Simulation summary

N_O in amorphous In-Ga-Zn-O (In:Ga:Zn = 5:1:6), host O site (original neighbors: Ga 1.83 Å, Zn 1.90 Å, In 2.20 Å), Fermi level: CBM, references: 1/2 N2, 1/2 O2 by HISS (remark: a learned potential made the glass; not checked against measurements, and a related check on crystals missed; one site in one model) => formation energy of the defect in the +1 charge state 4.88 eV, formation energy of the defect in the -1 charge state 4.22 eV
CN adsorbed on RhAl(110) exposing both Al and Rh atoms by optB88-vdW//rev-vdW-DF2 (remark: the same calculation in rev-vdW-DF2 missed its lab check) => E_f [CH4(g)/NH3(g)/H2(g) reference] 2.15 eV
V_O near the a-Al2O3/a-InGaZn4O7 interface, a-Al2O3 side, 1.3 Å from interface 2, local coordination 2 Al + 1 In, Fermi level at the valence band maximum of a-InGaZn4O7, O2 molecule reference by hybrid DFT (HSE06) (remark: one site in one model; includes a wider rearrangement of the stack; a lower structure may be missing; not checked against measurements) => formation energy, charge state +2 -1.94 eV
cyclo[C(CH2CH3)CH2CH2CH2CH2](ads) on Rh(211) by RPBE//rev-vdW-DF2 (remark: the same calculation in rev-vdW-DF2 missed its lab check) => formation energy ΔE_f with respect to gaseous CH4 and H2 6.56 eV